[r2SCAN+rVV10] one Hf atom on substrate-free monolayer 1H-MoTe2 with an isolated O_Te point defect in the top Te sublayer (remark: this method missed its lab check; the top is a crossing of two electronic states; the atom pulls one of the sheet's from its place): relative energy of the permeation transition state (reference: isolated atom) = -2.01 eV, energy change on moving one Hf atom from the bulk to the transition state for crossing the sheet = 4.68 eV, relative energy of the pass-through transition state (zero: adatom on pristine sheet) = 0.14 eV
[RPBE on r2SCAN+rVV10 geometries] Zr/1H-MoSe2 monolayer with one upper-face Se monovacancy (one Zr atom, no substrate) (remark: the same calculation in r2SCAN+rVV10 missed its lab check; the highest hop lies on one face, not in the crossing): relative energy of the permeation transition state (reference: isolated atom) = -1.62 eV, relative energy of the pass-through transition state (zero: adatom on pristine sheet) = 0.27 eV
[HSE06-D3(BJ) on r2SCAN+rVV10 geometries] one C atom on free-standing graphene with a six-atom hole (one ring) whose 6 rim atoms each carry one H (remark: r2SCAN+rVV10 missed the one such barrier measured; changing places with one of the sheet's atoms may be far easier; partly strain, at r2SCAN+rVV10's lattice constant): transition-state energy ETS for penetration (isolated-atom reference) = -1.70 eV, energy at the transition state for passing through, with respect to adsorption on the pristine sheet = -0.74 eV
[rev-vdW-DF2 on r2SCAN+rVV10 geometries] single Se atom on free-standing 1L h-BN with a four-atom vacancy of one N plus its three first neighbours (remark: r2SCAN+rVV10 missed the one such barrier measured; bonds of the sheet break open; the top is no saddle, but the path's highest minimum; partly strain, at r2SCAN+rVV10's lattice constant): transition-state energy ETS for penetration (isolated-atom reference) = -5.00 eV, energy at the transition state for passing through, with respect to adsorption on the pristine sheet = -4.33 eV